Task: estimate the rigid-ion Morse (force field) result for BaSrZrTiO6 (No. 216) (remark: doubtful: the cell and its end members may not have kept one structure).
Answer: mixing enthalpy with respect to Fm-3m BaSrTi2O6 and Fm-3m BaSrZr2O6 -7.575 meV/atom